First-principles data

C3H12GaN [#160] | vdW-DF2 | computed smallest direct gap: 5.606 eV
Li4AgAu3Se4 [#12], lattice parameters set to Li4AgAu3S4 values | WC | computed smallest direct gap: 0.994 eV